formula; case; functional; remark; E_diss at 0 K [eV]
gas-phase dissociation RuCpEt(CO)2⁺ → RuCpEt(CO)⁺ + CO; -; ωB97M-V//ωB97X-D3(BJ); not checked against measurements; 0.81
dissociation of rearranged AlH2(CF3)⁺ into AlH(CF3) and H⁺ in the gas phase; -; ωB97M-V//ωB97X-D3(BJ); not checked against measurements; 7.37
gas-phase dissociation ScMe3⁺ → ScMe2 + CH3⁺; -; ωB97M-V//ωB97X-D3(BJ); not checked against measurements; 4.50
gas-phase dissociation GeH2(OMe)⁻ → GeH(OMe)⁻ + H; -; ωB97M-V//ωB97X-D3(BJ); not checked against measurements; 2.98
the gas-phase dissociation HfCp2(OMe)2⁻ → HfCp2(OMe) + OCH3⁻; -; ωB97M-V//ωB97X-D3(BJ); "not checked against measurements; more diffuse functions might bind the anion more; the ion is at best metastable"; 2.42
gas-phase dissociation NbO(OMe)3⁻ → NbO(OMe)2⁻ + OCH3; -; ωB97M-V//ωB97X-D3(BJ); not checked against measurements; 3.72
gas-phase dissociation InPhCl2⁻ → InPhCl⁻ + Cl; -; ωB97M-V//ωB97X-D3(BJ); not checked against measurements; 3.30
the gas-phase dissociation Ir(acac)(CO)⁻ → Ir(CO) + acac⁻; acac: acetylacetonato; ωB97M-V//ωB97X-D3(BJ); not checked against measurements; 2.37
gas-phase dissociation TeMe(CF3)⁺ → TeMe⁺ + CF3; -; ωB97M-V//ωB97X-D3(BJ); not checked against measurements; 2.01
W(CO)4(NH3)⁻(g) → W(CO)3(NH3)⁻(g) + CO(g); -; ωB97M-V//ωB97X-D3(BJ); not checked against measurements; 2.02
Br loss from AsFBr2⁺ to give AsFBr⁺ in the gas phase; -; ωB97M-V//ωB97X-D3(BJ); not checked against measurements; 0.96
the gas-phase dissociation Re(OH)3⁻ → Re(OH)2⁻ + OH; -; ωB97M-V//ωB97X-D3(BJ); not checked against measurements; 3.69